| formula | space group | theory | result |
|---|---|---|---|
| Y2CoO5 | Pnma, No. 62 | r2SCAN+U | resistivity–mean free path product along the worst axis 642 ×10⁻¹⁶ Ω m²; transport spin polarisation 100 % |
| Ca2CeZrAs4 | P2/m, No. 10 | r2SCAN meta-GGA | As 4p orbital occupancy per atom 4.2; normalized first moment of the occupied As 4p projected density of states about the VBM -1.86 eV |
| In2Ga8Al | P4/mmm | r2SCAN meta-GGA | density of states at the Fermi energy 0.40 per eV per atom |
| Y2(CO3)3 | I213 | GW (G0W0@r2SCAN) | calculated energy band gap 9.07 eV |